Simulation summary

DFT-r2SCAN gives MgSn2Y (space group #121) a work of adhesion Wad on Mg(0001) (r2SCAN) of 1.05 J/m2 and an adhesion-to-cohesion ratio for contact with magnesium (0001) at the r²SCAN level of 0.86.

DFT-r2SCAN predicts that manganese mononitride (space group #216) has a work of adhesion Wad on Mg(0001) (r2SCAN) of 2.89 J/m2 and an adhesion-to-cohesion ratio for contact with magnesium (0001) at the r²SCAN level of 2.366.

DFT-r2SCAN predicts that Al11Mn4 (space group #2) has a work of adhesion Wad on Mg(0001) (r2SCAN) of 1.42 J/m2, an interface energy γ_int with the (0001) face of magnesium from r²SCAN of 0.55 J/m2 and an adhesion-to-cohesion ratio for contact with magnesium (0001) at the r²SCAN level of 1.166.

DFT-r2SCAN gives Al5NbTi2 (space group #139) a work of adhesion Wad on Mg(0001) (r2SCAN) of 1.72 J/m2, an interface energy γ_int with the (0001) face of magnesium from r²SCAN of 0.50 J/m2 and an adhesion-to-cohesion ratio for contact with magnesium (0001) at the r²SCAN level of 1.405.